Computed values

We ran DFT-HSE06 on an In atom (bonded to 5 O at 2.04 to 2.23 Å; 6.5 Å into the amorphous InGaZnO4 from the interface) in a stack of amorphous InGaZnO4 capped with amorphous Al2O3 (remark: one small model of the interface) and found that its q_IAO(In) in the ground state is 1.18 e.
When an In atom (bonded to 5 O at 2.01 to 2.15 Å; 4.8 Å into the amorphous InGaZnO4 from the interface) in a stack of amorphous InGaZnO4 capped with amorphous SiO2 is calculated with DFT-HSE06 (remark: one small model of the interface), the q_IAO(In) in the ground state is 1.16 e.